With binary-encounter-Bethe (BEB) theory on G0W0 levels//ωB97X-D3(BJ), we obtain for gaseous CHF2CF2CH2F (name: 1,1,2,2,3-pentafluoropropane) (remark: this method missed its lab check) a peak electron-impact TICS of 11.5 Å².

Calculations on gaseous C2F (name: fluoroethynyl radical) with binary-encounter-Bethe (BEB) theory on G0W0 levels//ωB97X-D3(BJ) (remark: this method missed its lab check) yield a peak electron-impact TICS of 4.64 Å².

Calculations on gaseous BCl(OMe) (name: chloro(methoxo)boron) with binary-encounter-Bethe (BEB) theory on G0W0 levels//ωB97X-D3(BJ) (remark: this method missed its lab check) yield a peak electron-impact TICS of 9.74 Å².

With binary-encounter-Bethe (BEB) theory on G0W0 levels//ωB97X-D3(BJ), we obtain for gaseous RhCl(PF3)2 (name: chlorobis(trifluorophosphine)rhodium) (remark: not checked against measurements) a peak electron-impact TICS of 20.9 Å² and an electron energy at the ionization cross section maximum of 94 eV.

Calculations on gaseous ReF (name: rhenium monofluoride) with binary-encounter-Bethe (BEB) theory on G0W0 levels//ωB97X-D3(BJ) (remark: not checked against measurements; a ground state's spin is unsure) yield a peak electron-impact TICS of 7.60 Å² and an electron energy at the ionization cross section maximum of 71 eV.

Calculations on gaseous ZnMe(OtBu) (name: (tert-butoxo)(methyl)zinc) with binary-encounter-Bethe (BEB) theory on G0W0 levels//ωB97X-D3(BJ) (remark: this method missed its lab check) yield a peak electron-impact TICS of 19.4 Å².

Calculations on gaseous C2F3Br (name: bromotrifluoroethylene) with binary-encounter-Bethe (BEB) theory on Hartree-Fock orbitals with an ωB97M-V threshold (remark: this method missed its lab check) yield a peak electron-impact TICS of 9.13 Å².

Calculations on gaseous CHClBr (name: bromochloromethyl radical) with binary-encounter-Bethe (BEB) theory on Hartree-Fock orbitals with an ωB97M-V threshold (remark: this method missed its lab check) yield a peak electron-impact TICS of 9.16 Å².

Calculations on gaseous MnO(OH)2 (name: dihydroxooxomanganese) with binary-encounter-Bethe (BEB) theory on G0W0 levels//ωB97X-D3(BJ) (remark: not checked against measurements) yield a peak electron-impact TICS of 9.11 Å² and an electron energy at the ionization cross section maximum of 100 eV.

With binary-encounter-Bethe (BEB) theory on Hartree-Fock orbitals with an ωB97M-V threshold, we obtain for gaseous CaS (name: calcium monosulfide) (remark: this method missed its lab check) a peak electron-impact TICS of 13.1 Å².

Calculations on gaseous PdCp2 (name: bis(cyclopentadienyl)palladium) with binary-encounter-Bethe (BEB) theory on Hartree-Fock orbitals with an ωB97M-V threshold (remark: not checked against measurements; a ground state's spin is unsure) yield a peak electron-impact TICS of 27.1 Å² and an electron energy at the ionization cross section maximum of 74 eV.

With binary-encounter-Bethe (BEB) theory on G0W0 levels//ωB97X-D3(BJ), we obtain for gaseous Al(MeCp) (name: (methylcyclopentadienyl)aluminium) (remark: this method missed its lab check) a peak electron-impact TICS of 18.6 Å².

Calculations on gaseous AlHMe (name: hydrido(methyl)aluminium) with binary-encounter-Bethe (BEB) theory on Hartree-Fock orbitals with an ωB97M-V threshold (remark: this method missed its lab check) yield a peak electron-impact TICS of 7.25 Å².

Calculations on gaseous MoO2H (name: hydridodioxomolybdenum) with binary-encounter-Bethe (BEB) theory on G0W0 levels//ωB97X-D3(BJ) (remark: not checked against measurements) yield a peak electron-impact TICS of 8.34 Å² and an electron energy at the ionization cross section maximum of 86 eV.

Calculations on gaseous Sc(SH) (name: (sulfanyl)scandium) with binary-encounter-Bethe (BEB) theory on G0W0 levels//ωB97X-D3(BJ) (remark: not checked against measurements; a ground state's spin is unsure; spin-contaminated) yield a peak electron-impact TICS of 10.1 Å² and an electron energy at the ionization cross section maximum of 54 eV.

Calculations on gaseous PFBr2 (name: dibromofluorophosphine) with binary-encounter-Bethe (BEB) theory on Hartree-Fock orbitals with an ωB97M-V threshold (remark: this method missed its lab check) yield a peak electron-impact TICS of 11.2 Å².

Calculations on gaseous ZnFCl (name: chlorofluorozinc) with binary-encounter-Bethe (BEB) theory on Hartree-Fock orbitals with an ωB97M-V threshold (remark: this method missed its lab check) yield a peak electron-impact TICS of 6.55 Å².